First-principles data

Y2PCl3 (P4/mmm), neutral Y vacancy, supercell size: 24 atoms, reference: pure elements by SevenNet-0 (machine-learned potential) -> defect formation energy 5.49 eV
PbGe7 (Pmm2), neutral Pb antisite on the Ge site (site 4 of 5), lead-rich, 32 atoms/cell by r2SCAN -> defect formation energy 0.77 eV
Ag2AlGaSe4 (I-4), neutral Al antisite on the Ag site (site 2 of 2), supercell size: 40 atoms, reference: pure elements by PBE (remark: doubtful) -> defect formation energy 1.23 eV
MgO (P4_2/mnm), neutral Mg self-interstitial, magnesium-rich, 32 atoms/cell by PBE (remark: doubtful: it includes the strain energy of another functional's geometry) -> defect formation energy 2.69 eV
Ge3C (R3m), neutral C vacancy, germanium-rich, 28 atoms/cell by PBEsol (remark: doubtful: it includes the strain energy of another functional's geometry) -> defect formation energy -0.61 eV
HfTi4N5 (C2/m), neutral N vacancy (next to 1 Hf and 5 Ti), supercell size: 30 atoms, reference: pure elements by PBEsol -> defect formation energy 3.03 eV
AuCu3-type LuPd3, neutral Pd antisite on the Lu site, palladium-rich, 32 atoms/cell by PBEsol -> defect formation energy 0.51 eV
Sn2PtS3Se3 (Cm), neutral Pt vacancy, supercell size: 36 atoms, reference: pure elements by r2SCAN (remark: doubtful: it includes the strain energy of another functional's geometry) -> defect formation energy 5.31 eV